Computed values

At the r2SCAN level, the (102) surface of chalcopyrite ZnSnAs2 in I-42d shows a surface energy of 0.70 J/m².
According to r2SCAN, the (102) ordered ZnGe0.5Si0.5As2 surface in I-4 has a surface energy of 0.78 J/m².
According to r2SCAN, the (10-13) Fe2Co3Ge surface in P-3m1 has a surface energy of 2.27 J/m².
At the r2SCAN level, the (100) cubic cadmium peroxide surface shows a surface energy of 0.69 J/m².
At the r2SCAN level, the (010) SrLaMgRuO6 surface in Pc shows a surface energy of 1.44 J/m².
At the r2SCAN+U level, the (110) Nd3FeO6 surface in Cmc2_1 shows a surface energy of 1.02 J/m².
At the r2SCAN level, the (001) LaIrPO surface in P4/nmm shows a surface energy of 1.12 J/m².
According to r2SCAN, the (100) surface of Bi2Cu(SeO3)4 in P21/c has a surface energy of 0.38 J/m².
At the r2SCAN level, the (11-20) MgPd2Sn2 surface in P-3m1 shows a surface energy of 0.79 J/m².
At the r2SCAN level, the (010) surface of Ca3ZnO4 in Cm shows a surface energy of 0.74 J/m².
According to r2SCAN, the (01-18) CaLu2Co9 surface in R-3m has a surface energy of 1.88 J/m².
According to r2SCAN, the (211) La3SnN surface in Pm-3m has a surface energy of 0.94 J/m².
At the r2SCAN level, the (001) Mn3As surface in Cmcm (remark: perhaps lowered by a distortion) shows a surface energy of 0.84 J/m².
At the r2SCAN level, the (001) surface of monoclinic UFeGe in P21/m shows a surface energy of 1.47 J/m².
According to r2SCAN, the (010) CaLaZn10 surface in Pmmm has a surface energy of 1.17 J/m².
At the r2SCAN level, the (212) surface of Fe13Rh3 in P4/mmm shows a surface energy of 2.61 J/m².